Compound, System, Theory, Remark, Carbon-13 contact hyperfine coupling [MHz], Dipolar ¹³C hyperfine coupling constant T (A∥ = a_iso + 2T) [MHz]
diamond (carbon), "F(C), charge -1, spin 1, about C3v symmetry, nucleus: C with 4 C at 1.54 to 1.55 Å, 2.51 Å from the atom with the most spin, mean of 3 alike", r2SCAN on HSE06 geometries, in a test radical the isotropic part was over 25% off the all-electron value, 8.03, -0.76